Calculated properties

We ran rev-vdW-DF2 on solid Cd(C6H10NS2)2(py) (C6H10NS2 has SMILES S=C([S-])N1CCCCC1) (molecular solid, P21/c, 4 f.u. per primitive cell) and found that its ⟨Cd–S⟩ is 2.638 Å, its ⟨Cd–N⟩ is 2.345 Å, its shortest non-bonded C...H distance between molecules is 2.62 Å, its closest approach of hydrogen atoms in different molecules is 2.08 Å, its shortest non-bonded S...H distance between molecules is 2.78 Å and its shortest non-bonded Cd...S distance between molecules is 4.00 Å.